Formula & Symmetry & Method & Result \\
\hline
RbLiRuF6 & P312 & r2SCAN + SOC & magnetic anisotropy constant K -7.90 MJ/m³; magneto-crystalline anisotropy energy E_MCA -7.3 meV per magnetic atom; net spin magnetization 0.16 T \\
Ba3Mg2Au4Zn2 & P-3m1 & r²SCAN & interband imaginary permittivity ε″ at 0.5 eV 56; interband imaginary permittivity ε″ at 0.75 eV 40; interband imaginary permittivity ε″ at 1 eV 30; interband imaginary permittivity ε″ at 1.25 eV 28; interband imaginary permittivity ε″ at 1.5 eV 21; interband imaginary permittivity ε″ at 2 eV 13 \\